First-principles data

* tetragonal AgCuNNi₂ in P4/mmm, no. 123: r2SCAN absorption of a small sphere in water (400 to 700 nm) 19 μm²/μm³, absorption of a small sphere in water (700 to 1350 nm) 7.7 μm²/μm³
* C30H22N2O2S4 in P-1: r²SCAN+rVV10 electron mass (along b) 8.2 m_e
* tetragonal Pt₅Rh in P4/mmm, no. 123: r2SCAN electrons per atom (filled shells, Rh 4d) 8.1, band centre from the Fermi level (filled shells, Rh 4d) -2.90 eV, electrons per atom (filled shells, Pt 5d) 8.9, band centre from the Fermi level (filled shells, Pt 5d) -3.47 eV
* monoclinic LiO₆Ti₃ in Cm, no. 8: r²SCAN+U distance to the next valence band of its spin 2.71 eV
* hexagonal Al₃CuGe₂Y₃ in P-62m, no. 189: r2SCAN volume 20 Å³ per atom
* monoclinic Cl₄ErK in C2/c, no. 15: HSE06 (remark: 4f levels left out) calculated band gap 6.4 eV
* LaYRhGe in Amm2: r2SCAN colour CIELAB (L*) 74, colour CIELAB (a*) 2, colour CIELAB (b*) 2, colour CIELAB (C*) 2
* orthorhombic RbS₅Sr₂U in Immm, no. 71: r²SCAN+rVV10 band centre from the valence band top (filled shells, S 3p) -1.89 eV
* orthorhombic GaIn₂Mg₈ in Immm, no. 71: r2SCAN formation energy -0.1 eV per atom
* hexagonal Am₃Bi in P6₃/mmc, no. 194: r²SCAN+rVV10 interband ε2 (0.5 eV) 34, interband ε2 (0.75 eV) 29, interband ε2 (1 eV) 28, interband ε2 (1.25 eV) 21, interband ε2 (1.5 eV) 23, interband ε2 (2 eV) 17
* cubic AcFr₂I₆Na in Fm-3m, no. 225: r²SCAN + spin-orbit coupling valence spin splitting 0.00 meV, valence spin splitting coefficient α 0.00 eV Å, conduction spin splitting 0.00 meV, conduction spin splitting coefficient α 0.00 eV Å
* tetragonal In₂SnTe₄ in I-4, no. 82, Mössbauer signal from 119Sn nuclei: r²SCAN+rVV10 isomer shift against CaSnO3 or SnO2 (Sn) 3.66 mm/s, quadrupole splitting (Sn) -0.59 mm/s, field gradient Vzz (Sn) 7.09 ×10²¹ V/m², field gradient's asymmetry (Sn) 0.00
* orthorhombic Sr₂CuO₃ (distrontium copper trioxide) in Immm, no. 71: r2SCAN gap slope with pressure 2.3 meV/GPa, calculated gap slope with log volume -0.24 eV, calculated least direct gap slope with log volume -0.23 eV, log moment slope with log volume 0.10, hydrostatic bulk modulus 106 GPa
* C15H10BrClO3S in P-1: r²SCAN+rVV10 mean Bader basin volume (C) 10.4 Å³, mean Bader basin volume (H) 6.4 Å³, mean Bader basin volume (O) 16.7 Å³, mean Bader basin volume (S) 6.6 Å³, mean Bader basin volume (Br) 36.5 Å³, mean Bader basin volume (Cl) 30.1 Å³
* monoclinic BNa₃P₂ in P2₁/c, no. 14: r2SCAN hole mass (at 5° from c) 0.82 m_e, hole mass (at 5° from the normal to the bc plane) 1.5 m_e, hole mass (along b) 3.7 m_e
* orthorhombic Bi₂O₅Zr in Pnma, no. 62: r2SCAN electron mass (along b) 0.31 m_e, electron mass (along a) 0.42 m_e, electron mass (along c) 0.91 m_e
* triclinic C₁₀H₉AuBrNS in P-1, no. 2: r²SCAN+rVV10 electrons per atom (filled shells, C 2p) 2.8, band centre from the valence band top (filled shells, C 2p) -4.56 eV, electrons per atom (filled shells, S 3p) 3.7, band centre from the valence band top (filled shells, S 3p) -3.60 eV, electrons per atom (filled shells, Br 4p) 5.6, band centre from the valence band top (filled shells, Br 4p) -1.21 eV
* Ag4CuCl8 in C2/m: r²SCAN+U+rVV10 largest spin moment within a sphere 0.49 μB
* YbSi3 in I4/mmm: r2SCAN mean Bader charge (Yb) 1.33 e, mean Bader charge (Si) -0.44 e
* Tl4CdV5O15Cl in P4: r2SCAN mean electron effective mass 10.00 electron masses
* hexagonal Al₃La₃RuSn₂ in P-62m, no. 189: r2SCAN field gradient Vzz (La) -4.86 ×10²¹ V/m², field gradient's asymmetry (La) 0.78, quadrupole coupling size (La) 24.2 MHz, highest NQR line (La) 4.85 MHz, field gradient Vzz (Ru) -3.46 ×10²¹ V/m², field gradient's asymmetry (Ru) 0.00
* TlMgF5 in C2/c: r2SCAN electrons per atom (filled shells, Tl 6s) 0.6, band centre from the valence band top (filled shells, Tl 6s) -4.39 eV, electrons per atom (filled shells, Tl 6p) 0.5, band centre from the valence band top (filled shells, Tl 6p) -2.17 eV, electrons per atom (filled shells, F 2p) 5.7, band centre from the valence band top (filled shells, F 2p) -1.21 eV
* monoclinic CaGa₃Ge in Cm, no. 8: r2SCAN mean Bader basin volume (Ca) 14.8 Å³, mean Bader basin volume (Ga) 20.7 Å³, mean Bader basin volume (Ge) 26.6 Å³
* tetragonal CeCrO₆Zr in P4₂nm, no. 102: HSE06 sizes of the largest moments within atomic spheres (Cr) 1.74 μB